Simulation summary

formula & space group & functional & remark & result \\
\hline
Y2Cu4SnGe3 & P-4m2 & DFT-r2SCAN & - & theoretical energy gap 0.00 eV \\
intermetallic VFe$_{4}$Pd$_{15}$ & P4/mmm, no. 123 & DFT-r2SCAN & - & density of electronic states at ε$_{F}$ 0.52 per eV per atom \\
ordered Cs$_{0.5}$Rb$_{0.5}$Po$_{2}$ & P4/mmm, no. 123 & r2SCAN+rVV10 & - & resistivity–mean free path product along the worst axis 652 ×10⁻¹⁶ Ω m² \\
barium copper silver arsenide BaCuAgAs$_{2}$ & I-4m2, no. 119 & DFT-r2SCAN & - & number of electrons in occupied 5p states per Ba atom 6.0; centre of gravity of the occupied Ba 5p states with respect to the Fermi energy -13.84 eV; number of electrons in occupied 3d states per Cu atom 9.8; centre of gravity of the occupied Cu 3d states with respect to the Fermi energy -2.87 eV; number of electrons in occupied 4d states per Ag atom 9.8; centre of gravity of the occupied Ag 4d states with respect to the Fermi energy -5.33 eV \\
calcium manganese aluminum oxide Ca$_{4}$Mn$_{2}$Al$_{2}$O$_{11}$ & Fmmm, no. 69 & r2SCAN+U & - & elastic stiffness constant C$_{11}$ 289 GPa; elastic stiffness constant C$_{12}$ 101 GPa; elastic stiffness constant C$_{13}$ 102 GPa; elastic stiffness constant C$_{22}$ 284 GPa; elastic stiffness constant C$_{23}$ 130 GPa; elastic stiffness constant C$_{33}$ 251 GPa \\
strontium nickel palladium oxide SrNiPdO$_{4}$ & Imma, no. 74 & r2SCAN+U & elastically unstable & ρ$_{calc}$ 5.78 g/cc \\
Rb3Co2F9 & C2 & r2SCAN+U shifted to the HSE06 gap & - & direct absorption onset at α = 1 μm⁻¹ 4.27 eV; theoretical absorption onset energy minus bandgap 0.19 eV; direct absorption onset at α = 10 μm⁻¹ 4.91 eV; α$_{dir}$(589 nm) 0.00 per μm; ideal solar cell efficiency η (thickness L = 0.5 μm, direct absorption) 0.0 % \\
intermetallic HfNi$_{2}$Zn & P6$_{3}$/mmc, no. 194 & DFT-r2SCAN & - & spectral reflectance R(λ) at 450 nm 43 %; spectral reflectance R(λ) at 550 nm 50 %; spectral reflectance R(λ) at 633 nm 58 %; spectral reflectance R(λ) at 650 nm 58 % \\